Computed values

We ran PBEsol+SOC on a (100) slab of NpRu2Si2 (neptunium ruthenium silicide) in I4/mmm (film 4.1 angstroms in thickness) (remark: doubtful: differences from other cells or methods may come from unequal k-meshes, smearings or other settings) and found that its density of states N(E) averaged over approximately EF ± 0.2 eV is 1.722 states/eV per atom, its largest atomic spin magnetic moment is 3.136 μ_B and its largest magnitude of the atomic orbital moment μL is 3.218 μ_B.

We ran rev-vdW-DF2 on V2Se3 (vanadium selenide) in C2/m and found that its density of states N(E) averaged over approximately EF ± 0.2 eV is 0.415 states/eV per atom.

When the (11-20) surface of HfNi2As2 in P-3m1 (7.9 Å film) is calculated with MS1, the density of states N(E) averaged over approximately EF ± 0.2 eV is 0.558 states/eV per atom.

When intermetallic Sr2PdAg in Fm-3m is calculated with mTASK, the density of states N(E) averaged over approximately EF ± 0.2 eV is 0.481 states/eV per atom and the mean Fermi velocity ⟨vF⟩ is 6.840 10⁵ m/s.

When Hf6Sb2As(10-10) in P-62m (film 19.4 angstroms in thickness) is calculated with r²SCAN (remark: doubtful: the cells may differ in a second way, such as a distortion that only some of them made, so their differences needn't come from the stated change), the density of states N(E) averaged over approximately EF ± 0.2 eV is 0.612 states/eV per atom.

We ran MVS on intermetallic TiMo2Ga2(100) in P4/mbm (film 16.7 angstroms in thickness) and found that its density of states N(E) averaged over approximately EF ± 0.2 eV is 0.586 states/eV per atom.

When a (110) slab of ScZrN2 (scandium zirconium nitride) in P4/mmm (film 6.8 angstroms in thickness) is calculated with LDA, the density of states N(E) averaged over approximately EF ± 0.2 eV is 0.212 states/eV per atom.

When a (010) slab of PdNiGe2 (palladium nickel germanide) in P21/m (film 5.3 angstroms in thickness) is calculated with PBEsol, the density of states N(E) averaged over approximately EF ± 0.2 eV is 0.441 states/eV per atom.

When the (001) surface of Ca4Sn2N in I41/amd (14.3 Å film) is calculated with LDA, the density of states N(E) averaged over approximately EF ± 0.2 eV is 0.718 states/eV per atom.

We ran MVS on a (001) slab of CaNi4Ge6 (calcium nickel germanide) in I-42m (film 4.4 angstroms in thickness) (remark: doubtful) and found that its density of states N(E) averaged over approximately EF ± 0.2 eV is 0.487 states/eV per atom.

When intermetallic Pd5AgZn4(101) in P4/mmm (film 11.4 angstroms in thickness) is calculated with AM05, the density of states N(E) averaged over approximately EF ± 0.2 eV is 0.294 states/eV per atom.

When a (010) slab of V5Mn6Ge (vanadium manganese germanide) in Cmmm (film 12.0 angstroms in thickness) is calculated with r2SCAN+rVV10 (remark: doubtful), the density of states N(E) averaged over approximately EF ± 0.2 eV is 0.543 states/eV per atom, the spin polarisation in the vicinity of the Fermi level is -1.50 % and the largest atomic spin magnetic moment is 3.556 μ_B.